1. rutile titania (space group P4₂/mnm, No. 136), (Hᵢ + Hᵢ) complex, charge 0, spin 1, about C1 symmetry, nucleus: O with 3 Ti at 1.87 to 2.03 Å, 7.12 Å from the atom with the most spin: DD-PBE0 on HSE06 geometries (remark: the sign means little, as η is near 1) ¹⁷O quadrupolar coupling constant CQ 1.29 MHz
2. HfO2 (space group Pca21), Al on Hf's site next to Al on Hf's site, charge -1, spin 1/2, about C1 symmetry, nucleus: O with 1 Al at 2.03 Å, 2 Hf at 2.05 to 2.16 Å and 1 O at 2.23 Å, 2.23 Å from the atom with the most spin: r2SCAN on HSE06 geometries (remark: this charge is never the stable one; the electron may be partly the host's own) ¹⁷O quadrupolar coupling constant CQ -2.91 MHz, net unpaired spin inside the atomic Voronoi polyhedron 0.252 electrons
3. ZrSiO4 (space group I41/amd), vacancy of O next to interstitial H, charge 0, spin 1/2, about Cs symmetry, nucleus: O with 1 Si at 1.63 Å and 2 Zr at 2.09 to 2.27 Å, 5.83 Å from the atom with the most spin: r2SCAN on HSE06 geometries (remark: this charge is never the stable one) ¹⁷O quadrupolar coupling constant CQ -2.76 MHz, net unpaired spin inside the atomic Voronoi polyhedron 0.009 electrons
4. rock-salt magnesia, (Ti_Mg + N_O) complex, charge +2, spin 1/2, about C2v symmetry, nucleus: O with 1 Ti at 1.98 Å and 5 Mg at 2.14 to 2.28 Å, 2.81 Å from the atom with the most spin, mean of 4 alike: r2SCAN on HSE06 geometries ¹⁷O quadrupolar coupling constant CQ -0.77 MHz, net unpaired spin inside the atomic Voronoi polyhedron 0.021 electrons
5. HZO (space group Pc, No. 7), Pt_Hf center, polar orthorhombic phase, Hf and Zr in alternate (001) planes, charge +1, spin 1/2, about C1 symmetry, nucleus: O with 1 Pt at 1.97 Å and 2 Zr at 2.06 to 2.22 Å, 2.91 Å from the atom with the most spin: r2SCAN on HSE06 geometries ¹⁷O quadrupolar coupling constant CQ -7.96 MHz, net unpaired spin inside the atomic Voronoi polyhedron 0.042 electrons
6. HfSiO4 (space group I41/amd), B on Si's site next to B on Si's site, charge -1, spin 1/2, about C1 symmetry, nucleus: O with 1 B at 1.45 Å and 2 Hf at 2.13 to 2.23 Å, 2.51 Å from the atom with the most spin: r2SCAN on HSE06 geometries (remark: this charge is never the stable one) ¹⁷O quadrupolar coupling constant CQ -3.52 MHz, net unpaired spin inside the atomic Voronoi polyhedron 0.060 electrons
7. rutile SnO2 (space group P42/mnm), Au on Sn's site, charge 0, spin 1/2, about C2h symmetry, nucleus: O with 1 Au at 2.02 Å and 2 Sn at 2.09 Å, 2.02 Å from the atom with the most spin, mean of 2 alike: r2SCAN on HSE06 geometries ¹⁷O quadrupolar coupling constant CQ 9.02 MHz, net unpaired spin inside the atomic Voronoi polyhedron 0.020 electrons
8. θ-aluminium oxide, (Hᵢ + Si_Al) complex, charge +1, spin 1/2, on the Al site with 4 O at a mean 1.77 Å, about C1 symmetry, nucleus: O with 1 Si at 1.70 Å and 3 Al at 2.01 to 2.13 Å, 2.15 Å from the atom with the most spin: r2SCAN on HSE06 geometries (remark: this charge is never the stable one) ¹⁷O quadrupolar coupling constant CQ -3.50 MHz, net unpaired spin inside the atomic Voronoi polyhedron 0.047 electrons
9. β-Ga2O3 (space group C2/m), Li on Ga's site next to Si on Ga's site, charge 0, spin 1/2, on the Ga site with 4 O at a mean 1.84 Å and the Ga site with 4 O at a mean 1.84 Å, about C1 symmetry, nucleus: O with 3 Ga at 1.85 to 1.99 Å, 2.53 Å from the atom with the most spin: r2SCAN on HSE06 geometries ¹⁷O quadrupolar coupling constant CQ 3.22 MHz, net unpaired spin inside the atomic Voronoi polyhedron 0.142 electrons
10. monoclinic zirconium oxide, (Oᵢ + Ge_Zr) complex, charge +1, spin 1/2, about C1 symmetry, nucleus: O with 1 O at 1.32 Å and 2 Zr at 2.21 to 2.84 Å, part of the defect and with the most spin: r2SCAN on HSE06 geometries (remark: the sign means little, as η is near 1) ¹⁷O quadrupolar coupling constant CQ -14.7 MHz
11. low quartz (silicon dioxide), (Ga_Si + As_Si) complex, charge -1, spin 1/2, about C1 symmetry, nucleus: O with 1 Si at 1.62 Å and 1 As at 1.75 Å, 1.75 Å from the atom with the most spin: r2SCAN on HSE06 geometries (remark: this charge is never the stable one) ¹⁷O quadrupolar coupling constant CQ -7.50 MHz, net unpaired spin inside the atomic Voronoi polyhedron 0.038 electrons
12. cubic Y2O3 (space group Ia-3), N on O's site next to Si on Y's site, charge -1, spin 1/2, on the Y site with 6 O at a mean 2.28 Å, about C1 symmetry, nucleus: O with 4 Y at 2.22 to 2.38 Å, 2.38 Å from the atom with the most spin: r2SCAN on HSE06 geometries (remark: this charge is never the stable one) ¹⁷O quadrupolar coupling constant CQ -1.03 MHz, net unpaired spin inside the atomic Voronoi polyhedron 0.060 electrons